Calculated properties

At the BEEF-vdW on rev-vdW-DF2 geometries level, an ordered monolayer of the thiol C12H26S (R-SH → RS* + H*, R = dodecyl, H* on a surface anion) on bare β-Ga2O3(010) (1.46 × 10¹⁴ molecules/cm², 1 per cell) (remark: this kind of calculation missed its lab check; such changes were mostly too negative) shows a work function shift ΔΦ on coating (vacuum-level step, excluding band bending) of -1.32 eV.